Formula, Theory, Number of electrons in occupied 3d states per Cu atom, Cu 3d-band center vs. VBM (occupied states) [eV], Number of electrons in occupied 2p states per O atom, O 2p-band center vs. VBM (occupied states) [eV], Number of electrons in occupied 3p states per Cl atom, Cl 3p-band center vs. VBM (occupied states) [eV]
melanothallite (Cu2OCl2), r2SCAN+U, 9.3, -3.56, 5.1, -3.26, 5.5, -2.47